Q: What does r2SCAN give for an As dangling bond (backed by two Ga and one As) with added F near the interface of Al2O3 on As-terminated GaAs(001) (in GaAs, 1.2 Å from the lower As-terminated GaAs(001)/Al2O3 interface (no. 2)) (remark: one site in one model; the site was built around H, so may be tight; a lower structure may be missing; the passivant doesn't stay bonded at the defect; the defect moves or rebonds away from this site; its depth differs with its charge; not checked against measurements)?
A: The F trapping energy relative to the F interstitial 8.9 Å into GaAs (positive = bound), E_F at the gap center of GaAs is 1.42 eV and the E_b (positive = bound) vs. F_i at 8.9 Å depth in GaAs, E_F = E_CBM of GaAs is 1.42 eV.